ZnIn2SnSb4 (I-42m) was studied in PET-OMat-S (machine-learned potential), where its ΔHf equals -0.08 eV/atom.
Hf2N2S (Immm, No. 71) was studied in WC (remark: doubtful: it includes the strain energy of another functional's geometry), where its ΔHf equals -1.76 eV/atom.
ordered Hg0.5Zn0.5PbTe2 (C2/m, No. 12) was studied in r²SCAN+rVV10 (remark: doubtful: it includes the strain energy of another functional's geometry), where its ΔHf equals -0.28 eV/atom.
ordered Cd0.2Zn0.8Se (R3m, No. 160) was studied in TPSS (remark: doubtful: it includes the strain energy of another functional's geometry), where its ΔHf equals -0.64 eV/atom.
Within rMS-RPBEl, Zr3TaCN3 (Amm2) (remark: doubtful: it includes the strain energy of another functional's geometry) is found to have a ΔHf of -1.29 eV/atom.
Cd2Sn2NAs3 (C2, No. 5) was studied in SOGGA, where its ΔHf equals 0.05 eV/atom.
ordered Na0.5Rb0.5BiS2 (C2, No. 5) was studied in SevenNet-0 (machine-learned potential), where its ΔHf equals -0.71 eV/atom.
MnWF6 (R-3, No. 148) was studied in MS-B86bl (remark: doubtful: it includes the strain energy of another functional's geometry), where its ΔHf equals -2.20 eV/atom.
Within LDA, Mg3Mn3Se4Te2 (P3m1) (remark: not the ground state; doubtful: it includes the strain energy of another functional's geometry) is found to have a ΔHf of -0.41 eV/atom.
SrY2F8 (C2/m, No. 12) was studied in WC (remark: doubtful: it includes the strain energy of another functional's geometry), where its ΔHf equals -4.08 eV/atom.
Within PBEsol, Cd3Hg3S4Te2 (P3m1) is found to have a ΔHf of -0.34 eV/atom.
Within PBEsol, Mg3Y3PtSi2 (P-62m) is found to have a ΔHf of -0.79 eV/atom.
Within PBEsol, Ta4NbTiC3 (P3m1, No. 156) is found to have a ΔHf of -0.65 eV/atom.
LaPtAs (I4_1md, No. 109) was studied in HSE06, where its ΔHf equals -1.51 eV/atom.
Mo2PdSi3 (Amm2, No. 38) was studied in r²SCAN+SOC, where its ΔHf equals -0.07 eV/atom.
Ti3NbCu2Al6 (R3m) was studied in HSE06, where its ΔHf equals -0.41 eV/atom.
Within rVV10, ordered ZnS0.2Se0.6Te0.2 (Imm2, No. 44) (remark: doubtful: it includes the strain energy of another functional's geometry) is found to have a ΔHf of -0.65 eV/atom.
Within HSE06, K6H4IBr (C2/m) is found to have a ΔHf of -0.71 eV/atom.
Within PBEsol, K2BiOF5 (I4mm, No. 107) is found to have a ΔHf of -2.13 eV/atom.
Within r²SCAN, In5AlAs2Sb4 (P3m1) is found to have a ΔHf of -0.27 eV/atom.
Within PET-OMat-S (machine-learned potential), ordered Cd0.4Zn0.6S0.8Se0.2 (Imm2, No. 44) is found to have a ΔHf of -0.72 eV/atom.
GeBi2Se4 (R3m, No. 160) was studied in HSE06 (remark: doubtful: it includes the strain energy of another functional's geometry), where its ΔHf equals -0.29 eV/atom.
MgZn3S2Se2 (Amm2) was studied in LDA, where its ΔHf equals -0.91 eV/atom.
Within LDA, Mg3Sn3Zn2O8 (P4mm, No. 99) (remark: doubtful: it includes the strain energy of another functional's geometry) is found to have a ΔHf of -1.77 eV/atom.